DFT results

YMn2Ge2C (P4/mmm), alternating spin-up and spin-down (110) planes
functional: r2SCAN
remark: doubtful: it includes the strain energy of another functional's geometry
energy relative to the ferromagnetic start: -67.74 meV per Mn atom

ScMn6Sn6 (P6/mmm), spin polarization neglected
functional: r2SCAN
remark: doubtful: it includes the strain energy of another functional's geometry
energy relative to the ferromagnetic start: 979.1 meV per Mn atom

manganese(IV) oxide (MnO2) (Pa-3), alternating spin-up and spin-down (001) planes
functional: PBE+U
remark: doubtful: it includes the strain energy of another functional's geometry
energy relative to the ferromagnetic start: 59.17 meV per Mn atom

CsMn2P2 (I4/mmm), alternating spin-up and spin-down (001) planes
functional: r2SCAN
remark: doubtful: it includes the strain energy of another functional's geometry
energy relative to the ferromagnetic start: -1.13 meV per Mn atom

Ba2MnHgS4 (P4/mmm), no spin
functional: LDA
remark: doubtful: it includes the strain energy of another functional's geometry
energy relative to the ferromagnetic start: 643.7 meV per Mn atom

manganic oxide (Mn2O3) (R-3c), spin polarization neglected
functional: revPBE+U
remark: doubtful: it includes the strain energy of another functional's geometry
energy relative to the ferromagnetic start: 2183 meV per Mn atom

Mn6GaSn (P-6m2), spin polarization neglected
functional: AM05
remark: doubtful: it includes the strain energy of another functional's geometry
energy relative to the ferromagnetic start: 109.7 meV per Mn atom

manganese monotelluride (MnTe) (Fm-3m), alternating spin-up and spin-down (001) planes
functional: PW91
remark: doubtful: it includes the strain energy of another functional's geometry
energy relative to the ferromagnetic start: -21.94 meV per Mn atom

Mn3PtTe4 (C2/m), spin polarization neglected
functional: WC
remark: doubtful: it includes the strain energy of another functional's geometry
energy relative to the ferromagnetic start: 368.2 meV per Mn atom

dimanganese phosphide (Mn2P) (P-62m), spin polarization neglected
functional: PBEsol
energy relative to the ferromagnetic start: 75.01 meV per Mn atom

HfMn6Sn6 (P6/mmm), spin polarization neglected
functional: PBE
energy relative to the ferromagnetic start: 511.3 meV per Mn atom

Mn3ZnC (Pm-3m), alternating spin-up and spin-down (111) planes
functional: PBE
remark: doubtful: it includes the strain energy of another functional's geometry
energy relative to the ferromagnetic start: 33.65 meV per Mn atom

LaMnZn2 (P4/mmm), spin polarization neglected
functional: PW91
remark: doubtful: it includes the strain energy of another functional's geometry
energy relative to the ferromagnetic start: 953.9 meV per Mn atom

2H-BaMnO3 (P63/mmc), no spin
functional: LAK
remark: doubtful: it includes the strain energy of another functional's geometry
energy relative to the ferromagnetic start: 1964 meV per Mn atom

CdMnSSe (P3m1), spin polarization neglected
functional: vdW-DF-C09
remark: doubtful: it includes the strain energy of another functional's geometry
energy relative to the ferromagnetic start: 1475 meV per Mn atom

CdMnSeTe (R3m), alternating spin-up and spin-down (10-10) planes
functional: PBE
remark: doubtful: it includes the strain energy of another functional's geometry
energy relative to the ferromagnetic start: -38.10 meV per Mn atom

LiMn2Te4 (Fd-3m), alternating spin-up and spin-down (001) planes
functional: LDA
remark: doubtful: it includes the strain energy of another functional's geometry
energy relative to the ferromagnetic start: -60.77 meV per Mn atom

wurtzite MnO (P63mc), no spin
functional: LAK
remark: doubtful: it includes the strain energy of another functional's geometry
energy relative to the ferromagnetic start: 2662 meV per Mn atom

Sr2MnO3Cl (P4/nmm), spins alternating (100) planes
functional: rSCAN
remark: doubtful: it includes the strain energy of another functional's geometry
energy relative to the ferromagnetic start: 13.28 meV per Mn atom

Mn3GaN (Pm-3m), no spin
functional: r2SCAN
remark: doubtful: it includes the strain energy of another functional's geometry
energy relative to the ferromagnetic start: 278.4 meV per Mn atom

MnSbO3 (C2/c), spin polarization neglected
functional: PBEsol+U
remark: doubtful: it includes the strain energy of another functional's geometry
energy relative to the ferromagnetic start: 2699 meV per Mn atom

Mn3PtZn4 (Cmmm), no spin
functional: PBE
remark: doubtful: it includes the strain energy of another functional's geometry
energy relative to the ferromagnetic start: 535.7 meV per Mn atom

LaMnSi (P4/nmm), alternating spin-up and spin-down (100) planes
functional: r2SCAN
remark: doubtful: it includes the strain energy of another functional's geometry
energy relative to the ferromagnetic start: -247.8 meV per Mn atom

Mn2PCl (P3m1), alternating spin-up and spin-down (0001) planes
functional: TPSS
remark: doubtful: it includes the strain energy of another functional's geometry
energy relative to the ferromagnetic start: 103.2 meV per Mn atom